[OFR2] cubic lanthanum rhodium telluride LaRhTe [F-43m, No. 216]: electron band mass = 0.37 m0
[r²SCAN+D3(BJ)] rhombohedral tin zinc selenide SnZnSe2 [R3m, No. 160]: electron band mass = 0.37 m0
[r2SCAN] rhombohedral Ba1 Cs1 I1 O6 Sr1 [R3, No. 146]: electron band mass = 0.60 m0
[r2SCAN] monoclinic Ba2 Ga4 S3 Se1 Te4 [Pm, No. 6]: electron band mass = 0.40 m0
[WC] Cs2PdS2 [Immm] (remark: doubtful): electron band mass = 1.11 m0
[r²SCAN+D3(BJ)-ATM] orthorhombic ordered Rb0.6K0.4I [Immm, No. 71]: electron band mass = 0.35 m0
[r²SCAN+D4] Zn2Cd3S3Se2 [R3m]: electron band mass = 0.14 m0
[r2SCAN] Na3Ca3AsSb2 [P-62m] (remark: doubtful): electron band mass = 0.29 m0
[LDA] rhombohedral Na1 Se1 Te1 Y1 [R3m, No. 160]: electron band mass = 0.48 m0
[HSE06] monoclinic ordered Ga0.2Al0.8Sb [Cm, No. 8]: electron band mass = 0.22 m0
[r2SCAN] cubic O8 Si1 Sn6 [F-43m, No. 216]: electron band mass = 0.46 m0
[PBEsol] rhombohedral S2 Se3 Te2 Zn7 [R3m, No. 160]: electron band mass = 0.10 m0
[HISS] rhombohedral gallium aluminum indium arsenide Ga2AlIn2As5 [R3m, No. 160]: electron band mass = 0.07 m0
[rVV10] tetragonal indium tin fluoride In2SnF4 [I4/mmm, No. 139]: electron band mass = 0.32 m0
[N12] Al2B4N5P [R3]: electron band mass = 1.05 m0
[r²SCAN+D3(BJ)] orthorhombic calcium zinc arsenide Ca2ZnAs2 [Cmc21, No. 36]: electron band mass = 0.33 m0
[LDA+U] Cu3VSe3Te [R3m] (remark: doubtful): electron band mass = 1.95 m0
[TASK] NaAgTe [Cmme] (remark: doubtful): electron band mass = 0.35 m0
[LDA+U] trigonal potassium lithium magnesium telluride KLiMgTe2 [P3m1, No. 156]: electron band mass = 0.20 m0
[mBJ] cubic thallium silver bismuth chloride Tl2AgBiCl6 [Fm-3m, No. 225]: electron band mass = 0.48 m0
[PBEsol] tetragonal cesium magnesium arsenide CsMgAs [P4/nmm, No. 129]: electron band mass = 0.38 m0
[PBEsol] tetragonal O4 Sb1 Y1 [I41/amd, No. 141]: electron band mass = 0.39 m0
[SCAN+rVV10] tetragonal Bi1 Cs1 F4 Fr2 H2 [I4/mmm, No. 139]: electron band mass = 1.13 m0
[r2SCAN] RhAl3S6 [R-3]: electron band mass = 0.70 m0